Computed values

In3AsTe3 in Cm, at 300 K by r2SCAN+rVV10 -> κ_ph 2.3 W/m-K, isotopically pure κ_ph 2.3 W/m-K, lattice thermal conductivity at a grain size of 100 nm 1.7 W/m-K, lattice contribution to the thermal diffusivity 1.9 mm²/s, heat capacity at constant volume (C_v) 1.20 MJ/(m³ K), heat-capacity-weighted anharmonic phonon linewidth as a percentage of frequency 1.7
NdYb₃S₆ in P2₁/m, temperature: 300 K by r2SCAN+rVV10 -> phonon frequency below which 50% of the heat is carried for a grain size of 100 nm 56 cm⁻¹, phonon frequency below which 90% of the heat is carried for a grain size of 100 nm 105 cm⁻¹
Ag₂GeTe₃ in Cmc2₁, holes in the valence band by r2SCAN+SOC (remark: The undoped crystal's own electrons and holes change the coefficient by 10 μV/K or more up to 10¹⁸ per cm³ at 300 K, up to 10¹⁹ at 600 K and up to 10²⁰ at 900 K, and the second set's often at heavier doping and lower temperature too. Those values, of which some even have their sign reversed, hang on the gap, and on giving electrons and holes the same relaxation time. r2SCAN usually makes a gap too narrow. HSE06 gives these bands a gap of 0.44 eV) -> 300 K Seebeck coefficient when doped to 1e+18 carriers per cubic centimeter 277 μV/K, 300 K Seebeck coefficient when doped to 1e+19 carriers per cubic centimeter 204 μV/K, 300 K Seebeck coefficient when doped to 1e+20 carriers per cubic centimeter 97 μV/K, 300 K Seebeck coefficient when doped to 1e+21 carriers per cubic centimeter 39 μV/K
CaZrO₃ in P4/mbm by r2SCAN (remark: has imaginary modes; without LO-TO splitting) -> highest optical phonon frequency at Γ 763 cm⁻¹